First-principles data

gaseous AlMe2(NHtBu), name: (tert-butylamido)dimethylaluminium; G0W0@ωB97X-D3(BJ)//ωB97X-D3(BJ); electron binding energy of occupied level 1, numbered downward from the highest with degenerate levels taken together 8.8 eV